Crystal; Space group; Case; Functional; Result
Rh2S3; R-3c; temperature: 300; Boltzmann equation in PET-MAD, on a structure that the potential relaxed and DFT didn't; "relative weight of the Wigner coherence term in κ_lat at 300 K (BTE with an ML interatomic potential) 1 %; relative contribution of four-phonon processes to the scattering of heat-carrying modes at 300 K, from the Boltzmann transport equation with a machine-learned potential 3 %; phonon mean free path at which the normalized cumulative κL reaches 0.5 (BTE with an MLFF, T = 300 K) 88.3 nm"
Th2COCl2; P-4m2, #115; temperature: 300; Boltzmann equation in PET-MAD, on a structure that the potential relaxed and DFT didn't; "relative weight of the Wigner coherence term in κ_lat at 300 K (BTE with an ML interatomic potential) 4 %; relative contribution of four-phonon processes to the scattering of heat-carrying modes at 300 K, from the Boltzmann transport equation with a machine-learned potential 13 %; phonon mean free path at which the normalized cumulative κL reaches 0.5 (BTE with an MLFF, T = 300 K) 17.1 nm"
ordered PtSe0.25S0.75; I-42m, #121; temperature: 300; Boltzmann equation in PET-MAD, on a structure that the potential relaxed and DFT didn't; "relative weight of the Wigner coherence term in κ_lat at 300 K (BTE with an ML interatomic potential) 0.0 %; relative contribution of four-phonon processes to the scattering of heat-carrying modes at 300 K, from the Boltzmann transport equation with a machine-learned potential 9 %; phonon mean free path at which the normalized cumulative κL reaches 0.5 (BTE with an MLFF, T = 300 K) 182.0 nm"
ReBeN3; Cc, #9; temperature: 300, grain: 50; Boltzmann equation in PET-MAD, on a structure that the potential relaxed and DFT didn't; "relative weight of the Wigner coherence term in κ_lat at 300 K (BTE with an ML interatomic potential) 1 %; relative contribution of four-phonon processes to the scattering of heat-carrying modes at 300 K, from the Boltzmann transport equation with a machine-learned potential 8 %; phonon mean free path at which the normalized cumulative κL reaches 0.5 (BTE with an MLFF, T = 300 K) 48.3 nm; average lattice thermal conductivity at 300 K for a grain size of 50 nm (BTE, machine-learning potential) 5.28 W/m-K"